Computed values

Compound	Symmetry	Method	Result	lab value
ScInS3	Cmc21	r²SCANh	computed direct gap E<sub>g</sub>^dir 2.85 eV; computed E<sub>g</sub> (with SOC) 2.77 eV; calculated density 3.54 g/cm3; energy above the lowest-energy combination of other phases 41 meV per atom	-
BeMgSe<sub>2</sub>	I-42d	HSE06 hybrid DFT	computed direct gap E<sub>g</sub>^dir 3.62 eV	-
SrMg2N2	P-3m1	HSE06 hybrid DFT	computed direct gap E<sub>g</sub>^dir 2.91 eV	-
SrSbF<sub>5</sub>	Pbcm	HSE06 hybrid DFT	computed direct gap E<sub>g</sub>^dir 6.33 eV	-
spinel CrLiGeO<sub>4</sub>	Imma	HSE06 hybrid DFT	computed direct gap E<sub>g</sub>^dir 4.98 eV; calculated density 4.71 g/cm3; energy above the lowest-energy combination of other phases -38 meV per atom	CrLiGeO4 (spinel, Fd-3m): density 4.72 g/cm³ (X-ray density)
CdPdSeO6	P-31c	HSE06 hybrid DFT	computed direct gap E<sub>g</sub>^dir 3.35 eV	-
LaCsTe<sub>2</sub>	R-3m	HSE06 hybrid DFT	computed direct gap E<sub>g</sub>^dir 2.73 eV; computed E<sub>g</sub> (with SOC) 1.91 eV	-
NaPO<sub>3</sub> (sodium metaphosphate)	P-1	HSE06 hybrid DFT	computed direct gap E<sub>g</sub>^dir 7.33 eV	-
perovskite BiSrO<sub>3</sub>	-	HSE06 hybrid DFT	computed direct gap E<sub>g</sub>^dir 2.02 eV	-
CaGeN2	I-42d	HSE06 hybrid DFT	computed direct gap E<sub>g</sub>^dir 4.03 eV; computed E<sub>g</sub> (with SOC) 4.03 eV	-
FeBa<sub>3</sub>SbO<sub>7</sub>	Cmcm	HSE06 hybrid DFT	computed direct gap E<sub>g</sub>^dir 3.66 eV	-
Zr<sub>3</sub>GeO<sub>8</sub>	I-42m	HSE06 hybrid DFT	computed direct gap E<sub>g</sub>^dir 5.93 eV	-
Al<sub>2</sub>CS	P-3m1	HSE06 hybrid DFT	computed direct gap E<sub>g</sub>^dir 4.07 eV	-
BeCu<sub>2</sub>GeS<sub>4</sub>	I-42m	HSE06 hybrid DFT	computed direct gap E<sub>g</sub>^dir 1.62 eV; computed E<sub>g</sub> (with SOC) 1.53 eV	-
BaBPO5	P3221	r²SCAN0	computed direct gap E<sub>g</sub>^dir 8.76 eV; calculated density 4.24 g/cm3; energy above the lowest-energy combination of other phases -26 meV per atom	-
ScVO3	Pnma	r²SCAN+U+rVV10	computed direct gap E<sub>g</sub>^dir 1.19 eV	-
In2GeS	I-42d	HSE06 hybrid DFT	computed direct gap E<sub>g</sub>^dir 0.59 eV; calculated density 4.98 g/cm3; energy above the lowest-energy combination of other phases 37 meV per atom	-
Ca6N3I2F	P-3m1	HSE06 hybrid DFT	computed direct gap E<sub>g</sub>^dir 2.96 eV	-
Sr<sub>2</sub>CuH<sub>2</sub>Se<sub>4</sub>O<sub>12</sub>	P-1	HSE06 hybrid DFT	computed direct gap E<sub>g</sub>^dir 4.26 eV; computed E<sub>g</sub> (with SOC) 4.18 eV	-
CuGeAsSe	Pca21	HSE06 hybrid DFT	computed direct gap E<sub>g</sub>^dir 0.70 eV; computed E<sub>g</sub> (with SOC) 0.64 eV	-
V<sub>2</sub>SiO<sub>4</sub>	Fd-3m	HSE06 hybrid DFT	computed direct gap E<sub>g</sub>^dir 3.07 eV; calculated density 4.65 g/cm3; energy above the lowest-energy combination of other phases -41 meV per atom	-
TcCu<sub>2</sub>I<sub>6</sub>	P2<sub>1</sub>/c	HSE06 hybrid DFT	computed direct gap E<sub>g</sub>^dir 1.55 eV	-
PtZrGe	F-43m	HSE06 hybrid DFT	computed direct gap E<sub>g</sub>^dir 2.47 eV; calculated density 10.24 g/cm3; energy above the lowest-energy combination of other phases -231 meV per atom	-
MgAgF<sub>3</sub>	R-3c	HSE06 hybrid DFT	computed direct gap E<sub>g</sub>^dir 4.70 eV; computed E<sub>g</sub> (with SOC) 4.14 eV	-